Simulation summary

Task: estimate the HSE06+D3(BJ) result for InAl2Ga3Te3Se3 in Cm (remark: doubtful: it includes the strain energy of another functional's geometry).
Answer: energy of mixing from InGa5Te3Se3 and InAl5Te3Se3 in the Cm structure -17.50 meV/atom